| Crystal | Space group | Case | Theory | E$_{form}$ [eV atom⁻¹] |
|---|---|---|---|---|
| Pd17Se15 | Pm-3m | - | r2SCAN meta-GGA | -0.38 |
| Mo$_{27}$C$_{26}$ | P$\bar{6}$m2, #187 | spin polarization neglected | r2SCAN meta-GGA | -0.12 |
| LuY$_7$Cr$_8$Te$_8$O$_{48}$ | P$\bar{1}$, #2 | - | r2SCAN+U | -2.41 |
| HgGa$_2$Se$_2$ | R$\bar{3}$m, #166 | - | optB86b-vdW | -0.42 |
| Ni7FeTa16O48 | C2/m | - | r2SCAN+U | -2.80 |
| Sc3TiO | Pm-3m | no spin | r2SCAN+rVV10 | -1.17 |
| Rb2Te5 | C2/m | - | r2SCAN+rVV10 | -0.64 |
| ScZrOs$_2$ | Fm$\bar{3}$m, #225 | - | r2SCAN meta-GGA | -0.55 |